1. melt-quenched amorphous Si0.63Sr0.37O0.9N0.49: r2SCAN with HSE06's shift (remark: a learned potential made the glass) theoretical E_Tauc 4.98 eV, n at 633 nm 1.760
2. amorphous Sb30Ge8Se62: r2SCAN with HSE06's shift (remark: a learned potential made the glass) n at 1550 nm 2.978